First-principles data

SrAg6As2 [P4/mmm] (at 3 GPa) was studied in hybrid DFT (HSE06), where its density of states within about 0.2 eV of the Fermi level equals 0.227 states/eV per atom.
Ba2PbGeO6 [P4/mmm] was studied in DFT (PBEsol), where its density equals 7.742 g/cm³, its mean distance to the nearest neighbour equals 2.149 Å, its lattice constant a equals 4.131 Å, its lattice constant c equals 8.175 Å and its mean distance from the Pb site to its 6 nearest neighbours equals 2.123 Å.
Cr3Zn [Cmmm] was studied in DFT (PBEsol), where its bulk modulus equals 222 GPa.
Within MACE-MPA-0 (machine-learned potential), Ta5VAg2 [P-4m2] is found to have a formation energy of 0.27 eV/atom.
Within r²SCAN+rVV10, Ga2Al5Sb7 [R3m] (remark: doubtful: it includes the strain energy of another functional's geometry) is found to have a formation energy of -0.21 eV/atom.
Ca2HgO2I2 [C2/m] was studied in MACE-MPA-0+D3(BJ) (machine-learned potential), where its volume equals 23.3 Å³/atom.
Within HSE06+D3, MgAl2SnO6 [P-3m1] (at 4.5 GPa) is found to have a lattice constant a of 3.060 Å, a lattice constant c of 13.03 Å, a density of 4.607 g/cm³, a mean distance to the nearest neighbour of 1.861 Å, a shortest distance from Mg to its first shell of neighbours of 2.073 Å and a longest distance from Mg to its first shell of neighbours of 2.073 Å.
C18H10Cl2 [P-1] (pressure: 2 GPa) was studied in rVV10 (remark: without LO-TO splitting), where its highest zone-center phonon frequency equals 3134 cm-1.
Within WC, Heusler HfCo2Sn [Fm-3m] is found to have a density of states within about 0.4 eV of the Fermi level of 0.528 states/eV per atom, a spin polarisation near the Fermi level of -12.39 % and a largest spin moment on one atom of 1.000 μB.
C6H14Cl4CoP2 [P2_1/c] was studied in HSE06+D3, where its net magnetic moment equals 0.11 μB/atom.
AtBr2F [Cmc2_1] was studied in DFT-LDA, where its hole mass (harmonic mean over directions) equals 1.264 m_e.
Within DFT (r2SCAN), ordered Ta0.25Nb0.75P [P2_1/m] (pressure: 3 GPa) is found to have a density of states within about 0.4 eV of the Fermi level of 0.607 states/eV per atom.